Simulation summary

At the r2SCAN+rVV10 level, a Co atom (in C11H10Co2O5; bonded to 4 C and Co, and to Ir of the surface) of the adsorbed product of the step CCTBA → CO* + C11H10Co2O5* (CCTBA dissociates at its Co-C bond) on adsorbate-free Ir(111) (areal coverage of 0.98 per square nanometer) (remark: the product may have lower forms) shows a minimum Co–C bond length of 1.88 Å, a longest Co–C bond of 1.99 Å, a r(Co-Co) of 2.49 Å, a d(Co–Ir_surf) of 2.73 Å and a vertical position with respect to the top non-H surface atom prior to adsorption of 2.3 Å.